{"formula": "Ru at the Σ9 (114)[1-10] symmetric tilt grain boundary in bcc W", "case": "one solute atom per 0.85 nm²", "xc": "DFT (r2SCAN)", "remark": "only its sign was checked against measurements", "change in ideal work of separation per segregant atom, Rice-Wang thermodynamic model, segregant at its most favourable site on either fracture surface (negative if embrittling) [eV]": -0.22, "change in work of separation per unit area (solute at its most stable site on either fracture surface) [J/m²]": -0.04}
{"formula": "Zn at the Σ13 (510) symmetric tilt grain boundary about [001] in fcc Cu", "case": "areal solute density 1/0.98 nm⁻²", "xc": "DFT (PBEsol)", "remark": "only its sign in r2SCAN was checked against measurements", "change in ideal work of separation per segregant atom, Rice-Wang thermodynamic model, segregant at its most favourable site on either fracture surface (negative if embrittling) [eV]": -0.13}
{"formula": "Cl substituting for Ni at the coincidence interface of Si-terminated NiSi2(111) with N-terminated TiN(111)", "case": "one solute atom per 0.88 nm², matched at 7:12 surface cells, rotated by 10.9°, TiN strained by -2.8% and -2.8%", "xc": "DFT (r2SCAN)", "remark": "this method missed its lab check; an idealized interface, with no sites tried inside the TiN; the fracture surfaces are metastable; the conductor would break within itself first", "effect of solute on work of separation, per solute atom, Rice-Wang (positive = cohesion-enhancing, negative = embrittling), NiSi2-side fracture surface carrying the solute [eV]": -2.74, "change in Griffith work of interfacial separation due to the solute, per unit area, solute on the NiSi2 free surface after cleavage [J/m²]": -0.50}
{"formula": "S-segregated Ru(0001)/wz-AlN(000-1) coincidence interface, N-terminated", "case": "one solute atom per 0.76 nm², with AlN strained 0.5% and 0.5% to fit a 4:3 surface-cell match at 30° rotation", "xc": "DFT (r2SCAN)", "remark": "this method missed its lab check; an idealized interface, with no sites tried inside the AlN; includes a transfer of charge that parted faces wouldn't have", "effect of solute on work of separation, per solute atom, Rice-Wang (positive = cohesion-enhancing, negative = embrittling), AlN-side fracture surface carrying the solute [eV]": -0.56, "change in Griffith work of interfacial separation due to the solute, per unit area, solute on the AlN free surface after cleavage [J/m²]": -0.12}